| crystal | system | functional | remark | log10 of the pseudo-first-order rate constant in s⁻¹ at 100 Pa of co-reactant and 200 °C | log10 of the pseudo-first-order rate constant in s⁻¹ at 100 Pa of co-reactant and 300 °C | log10 of the pseudo-first-order rate constant in s⁻¹ at 100 Pa of co-reactant and 400 °C |
|---|---|---|---|---|---|---|
| the gas-phase reaction Ir(Me-amd)3 + H2O → Ir(OH)(Me-amd)2 + HMe-amd | Me-amd: N,N'-dimethylacetamidinato | transition-state theory on ωB97M-V//PBE0-D3(BJ) | not checked against measurements; the saddle lies below the separated products; the barrier from the reactants' complex may be much higher | -4.6 | -3.5 | -2.7 |
| gas-phase reaction Ir(iPr-amd)3 + H2O → Ir(OH)(iPr-amd)2 + HiPr-amd | iPr-amd: N,N'-diisopropylacetamidinato | transition-state theory on ωB97M(2)//PBE0-D3(BJ) | not checked against measurements; the saddle lies below the separated products; the barrier from the reactants' complex may be much higher | -7.6 | -5.8 | -4.5 |